DFT results

Sn segregated at the fcc Rh Σ5 (210)[001] symmetric tilt GB, substituting for Rh, 3.1 solute atoms per nm²; DFT (r2SCAN); shortest Sn-Rh distance: 2.81 Å; Bader charge of the Sn solute: 0.76 e; expansion normal to the boundary, relative to the clean one: 0.14 Å